{"compound": "GaBiTe2", "space_group": "R-3m", "system": "(10-10) surface, 7.6 Å film", "method": "PBEsol", "electron affinity [eV]": 4.2}
{"compound": "(11-20)-oriented CsLuTe2 surface", "space_group": "R-3m, #166", "system": "4.4 Å slab", "method": "r2SCAN+SOC", "electron affinity [eV]": 2.4}
{"compound": "(1 1 0)-oriented TiSnS4 surface", "space_group": "Imma, #74", "system": "7.5 Å slab", "method": "revTPSS", "electron affinity [eV]": 5.5}
{"compound": "(1 1 0)-oriented ZrRhAs surface", "space_group": "F-43m, #216", "system": "8.5 Å slab", "method": "r2SCAN", "electron affinity [eV]": 3.7}
{"compound": "(1 0 0)-oriented Cu2SiSeTe2 surface", "space_group": "Cmc21, #36", "system": "12.2 Å slab", "method": "r2SCAN", "electron affinity [eV]": 4.0}
{"compound": "(0 0 1)-oriented Al2V2O7 surface", "space_group": "C2/c, #15", "system": "14.5 Å slab", "method": "HSE06", "electron affinity [eV]": 4.5}
{"compound": "(0 1 0)-oriented MgAuBiTe3 surface", "space_group": "P21/m, #11", "system": "8.8 Å slab", "method": "HSE12s", "electron affinity [eV]": 4.1}
{"compound": "(11-20)-oriented Ag2PbMnCl6 surface", "space_group": "R-3, #148", "system": "13.3 Å slab", "method": "PBEsol", "electron affinity [eV]": 4.1}
{"compound": "heterogenite (HCoO2)", "space_group": "R-3m, #166", "system": "(11-20) facet, 11.4 Å slab", "method": "r2SCAN+rVV10", "electron affinity [eV]": 5.0}
{"compound": "La4N2SSe2", "space_group": "C2/m", "system": "(010) surface, 6.0 Å film", "method": "HSE06", "electron affinity [eV]": 2.9}
{"compound": "(1 0 0)-oriented SrCaMgAsSb surface", "space_group": "Cmc21, #36", "system": "9.0 Å slab", "method": "PBEsol", "electron affinity [eV]": 3.1}
{"compound": "(1 0 0)-oriented ordered Mg0.2Zn0.8Se surface", "space_group": "I-4, #82", "system": "13.5 Å slab", "method": "PBEsol", "electron affinity [eV]": 4.5}
{"compound": "(11-20)-oriented SrAg2Te2 surface", "space_group": "P-3m1, #164", "system": "9.3 Å slab", "method": "PBEsol", "electron affinity [eV]": 3.1}
{"compound": "MnPt2Se6", "space_group": "C2/m, #12", "system": "atomically thin sheet, 2 layers thick", "method": "r2SCAN", "electron affinity [eV]": 5.0}
{"compound": "Ca2SF2", "space_group": "P-3m1", "system": "(10-11) surface, 9.0 Å film", "method": "SG4", "electron affinity [eV]": 1.1}
{"compound": "(11-20)-oriented ordered AlP0.4As0.4Sb0.2 surface", "space_group": "R3m, #160", "system": "4.0 Å slab", "method": "PBEsol", "electron affinity [eV]": 3.8}